Computed values

dissociative (e,2e) reaction of gas-phase MoCl$_{2}$Br$_{3}$ leading to neutral MoClBr$_{3}$ and the Cl⁺ ion
functional: PBE0-D3(BJ)//ωB97X-D3(BJ)
remark: not checked against measurements
thermodynamic threshold (T = 0 K): 14.81 eV

dissociative electron ionisation of an isolated GeF$_{2}$ molecule into GeF⁺, atomic fluorine and 2 outgoing electrons
functional: PBE0-D3(BJ)//ωB97X-D3(BJ)
remark: not checked against measurements
thermodynamic threshold (T = 0 K): 13.07 eV

gas-phase ion-pair formation e⁻ + IrCp(C2Me2) → IrCp⁻ + MeC≡CMe⁺ + e⁻, C2Me2: 2-butyne
functional: B2GP-PLYP-D3(BJ)//ωB97X-D3(BJ)
remark: not checked against measurements
thermodynamic threshold (T = 0 K): 12.85 eV

gas-phase dissociative attachment (e + Sc(NH$_{2}$)$_{3}$ → NH$_{2}$ + Sc(NH$_{2}$)$_{2}$⁻)
functional: PBE0-D3(BJ)//ωB97X-D3(BJ)
remark: not checked against measurements
thermodynamic threshold (T = 0 K): 3.68 eV